{"formula": "glassy InGaZnO4", "case": "O atom (bonded to 2 In and 1 Ga; to 2 In, 1 Ga and 1 Zn without the defect; 3.75 Å from the defect) at interstitial H (charge -1; as H on metal; nearest metals Ga at 1.6 Å, Zn at 2.0 Å, Ga at 2.8 Å, In at 3.0 Å and Ga at 3.3 Å)", "xc": "LAK on r2SCAN geometries", "remark": "such values missed their lab check; a learned potential made the glass; usually not the lowest form at this charge; includes a lasting rearrangement of the glass", "quadrupole coupling C_Q of ¹⁷O [MHz]": 4.60}